Calculated properties

ScNbSi(100) in P4/nmm, 7.7 Å thin film; MVS; vacuum work function 3.82 eV
GeTe (germanium telluride), neutral Ge_Te in a sheet, supercell of 36 atoms; DFT-PBEsol; vacuum work function 4.54 eV
SnGe8C(11-20) in R3m, 3.9 Å thin film; DFT-PBEsol; vacuum work function 4.42 eV
Sr5CaZn4 in P4/mmm, (110) surface, 8.2 Å film; DFT-HSE06; vacuum work function 2.71 eV
Sc4ZrRu5(110) in P4/mmm, 6.8 Å thin film; DFT-PBEsol; vacuum work function 4.36 eV
Sr2LaAg6 in P6/mmm, (10-10) surface, 14.2 Å film; HISS; vacuum work function 3.14 eV
VWRu(100) in P4/nmm, 6.1 Å thin film; MGGAC; vacuum work function 4.17 eV
Pd2Al(001) in Pnma, 7.8 Å thin film; DFT-PBEsol; vacuum work function 4.57 eV
Fe3Al2B2 in Cmmm, (110) surface, 5.7 Å film; optB88-vdW; vacuum work function 4.44 eV
GaO (gallium monoxide) in P41212, (001) face, 9.0 Å thin film; vdW-DF; vacuum work function 5.23 eV
Cs2TaBr6(110) in Fm-3m, 3.8 Å thin film; DFT-HSE06; vacuum work function 3.69 eV
Nb6Cr7(10-11) in R-3m, 4.2 Å thin film; HISS; vacuum work function 3.52 eV
MoPt5(10-10) in P-62m, 16.6 Å thin film; DFT-HSE06; vacuum work function 5.28 eV
BaCuCrTe3 in P21/m, (010) surface, 8.4 Å film; r2SCAN+rVV10; vacuum work function 4.20 eV
TiRh8, (110) film, ~11 Å slab cut parallel to {100} of the cubic parent structure, with Pd occupying the outermost Rh sites; DFT-PBEsol; vacuum work function 4.86 eV
La6Ag5Al, (010) film, about 8 Å thick ({110} on the underlying cubic axes), with Zn for the outermost Ag; DFT-HSE06; vacuum work function 3.03 eV